half-Heusler YPtBi, under uniaxial strain of +1.6% in the [001] direction; MACE-MPA-0+D3(BJ) (machine-learned potential); lowest zone-centre optic mode frequency (negative when imaginary): 118.2 1/cm
tetragonal TaSiGe2 [P-4m2, #115]; DFT (PBEsol); lowest zone-centre optic mode frequency (negative when imaginary): -31.43 1/cm
orthorhombic Sr2OI2 [Cmmm, #65]; MACE-MPA-0+D3(BJ) (machine-learned potential); lowest zone-centre optic mode frequency (negative when imaginary): -27.40 1/cm
trigonal ordered GaTe0.5Se0.5 [P-3m1, #164], (0001) plane strained biaxially by +3.6%; PET-OMAD-S+D3(BJ) (machine-learned potential); lowest zone-centre optic mode frequency (negative when imaginary): 15.14 1/cm
Pt7Au [Fm-3m]; GFN1-xTB (tight binding); lowest zone-centre optic mode frequency (negative when imaginary): 79.04 1/cm
γ-TiAl [P4/mmm, #123], (100) plane strained biaxially by +2.4%; MACE-MPA-0 (machine-learned potential); lowest zone-centre optic mode frequency (negative when imaginary): 205.6 1/cm
tetragonal BaAuTeF [P4/nmm, #129]; SevenNet-l3i5 (machine-learned potential); lowest zone-centre optic mode frequency (negative when imaginary): -50.88 1/cm
trigonal InAl2Sb3 (indium aluminum antimonide) [P3m1, #156], uniaxial strain ∥ [1-100]: +1.5%, transverse dimensions constant; PET-OMAD-S (machine-learned potential); lowest zone-centre optic mode frequency (negative when imaginary): 37.91 1/cm